compound, space group, case, method, remark, result
BaTi2AlO6, "Cm, no. 8", "neutral missing Ti atom (6-fold site), 30-site supercell", r²SCAN+rVV10, -, total spin moment m_s of the cell 1 μ_B
cubic perovskite TlMnCl3, Pm-3m, "neutral Tl vacancy, 30-atom cell", r²SCAN, doubtful, total spin moment m_s of the cell 0.007 μ_B; highest spin magnetic moment among all atomic sites 4.462 μ_B
CaSc2SiN4, Cmcm, "neutral Sc vacancy, 48-atom cell", GGA-PBEsol, "doubtful: the moment doesn't fit the electron count, so bands are partly filled on this k-mesh", total spin moment m_s of the cell 1.678 μ_B; highest spin magnetic moment among all atomic sites 0.357 μ_B
MnBiAsO5, P-1, "Ni substituting for Mn, 1 in 4", GGA-PBEsol, -, total spin moment m_s of the cell 3 μ_B; highest spin magnetic moment among all atomic sites 4.150 μ_B
CsRbMgSn, "Amm2, no. 38", "Sb dopant on a Sn site (site 1 of 2), 1 of 8 replaced", HISS, doubtful, total spin moment m_s of the cell 1 μ_B
MgY2O4, Imma, "Zr substituting for Y (6-fold site), 1 in 8", r²SCAN, doubtful, total spin moment m_s of the cell 0.000 μ_B; highest spin magnetic moment among all atomic sites 0.000 μ_B
quadruple perovskite CaCu3Mn4O12, Im-3, "Fe substituting for Mn, 25% Fe", r²SCAN, doubtful, total spin moment m_s of the cell 16 μ_B
Hf2SnSe6, -, "V substituting for Sn in a sheet, 1 in 4", LDA, -, total spin moment m_s of the cell 1.026 μ_B; highest spin magnetic moment among all atomic sites 1.118 μ_B
MgSnO2, "Fmm2, no. 42", "neutral missing Sn atom (site 2 of 2), 36-site supercell", r²SCAN, -, total spin moment m_s of the cell 2 μ_B; highest spin magnetic moment among all atomic sites 0.115 μ_B
perovskite YTiO3, -, "Pt dopant on a Ti site, 1 of 8 replaced", r²SCAN, doubtful, total spin moment m_s of the cell 5.976 μ_B
Sr2PAt, "R-3m, no. 166", "neutral missing Sr atom, 28-site supercell", r²SCAN, -, total spin moment m_s of the cell 2 μ_B; highest spin magnetic moment among all atomic sites 0.233 μ_B
pyrite-type lead dioxide, "Pa-3, no. 205", "Zn dopant on a Pb site, 1 of 8 replaced", r²SCAN+rVV10, -, total spin moment m_s of the cell 2.031 μ_B; highest spin magnetic moment among all atomic sites 0.266 μ_B